Simulation summary

We ran r²SCAN+rVV10 on monoclinic (P21/c) HfO2 with Sc on 6.25% of the cation sites and P on 6.25% of the cation sites (stress-free, one quasi-random Hf28Sc2P2O64 cell) and found that its effective coordination number (ECN) of Sc is 5.6, its mean bond length around Sc is 2.097 Å, its effective coordination number (ECN) of Hf is 6.5, its mean bond length around Hf is 2.116 Å, its effective coordination number (ECN) of P is 4.0 and its mean bond length around P is 1.555 Å.